First-principles data

* LaY3O6 (P3m1), neutral Y vacancy (site 2 of 3), 30-atom cell: B3LYP+D3(BJ) computed widest gap near the Fermi level 4.648 eV, computed gap between filled and empty levels 0.952 eV, net spin moment of the cell 3 μB, largest spin moment on one atom 0.604 μB